DFT results

[PET-MAD-S 1.6 (machine-learned potential)] ZnAl (R-3m): formation energy per atom = 0.02 eV atom⁻¹
[GLLB-SC] AgCuO (Cmcm), +3% biaxial strain in the (100) plane (remark: doubtful): conduction-band effective mass = 2.09 m_0
[vdW-DF] Ti2AgZn (P4/mmm): net spin moment = 0.25 Bohr magnetons per atom
[PBEsol] BiSbSe3 (R3m): mean density of states in a window of roughly ±0.2 eV centred on E_F = 0.192 states/eV per atom
[PBE+D3(BJ)] monoclinic HfZrSe4 (C2/m), +1.5% biaxial strain in the (100) plane: mean atomic volume = 24.9 Å^3/atom
[PBE] orthorhombic TlGaSeTe (Fmmm): conduction-band effective mass = 0.44 m_0
[r2SCAN+rVV10] HfZrTa2S8 (P2/m): mean density of states in a window of roughly ±0.4 eV centred on E_F = 0.335 states/eV per atom
[PET-OMat-S (machine-learned potential)] cubic lead hafnate (Pm-3m): Voigt–Reuss–Hill shear modulus = 87.43 GPa, E_Hill = 223.1 GPa, elastic stiffness constant C11 = 321.1 GPa, elastic stiffness constant C12 = 88.58 GPa, elastic stiffness constant C44 = 72.16 GPa
[MACE-MPA-0 (machine-learned potential)] tetragonal MgZnGe2Sb4 (I-4): mean atomic volume = 30.8 Å^3/atom
[SCAN] tetragonal BaTi2SnO6 (P4/mmm): mean atomic volume = 12.4 Å^3/atom
[PBE] cubic Ti4C3N (Pm-3m): mass per unit volume = 5.007 g/cm³, ⟨d_NN⟩ = 2.155 Å, a-axis lattice constant = 4.311 Å, average nearest-neighbor distance at the 6-coordinate Ti site = 2.155 Å
[PET-OMat-S (machine-learned potential)] MnAl (Pm-3m), on the lattice of MnRh (remark: without LO-TO splitting): highest Γ-point phonon frequency = 288 cm-1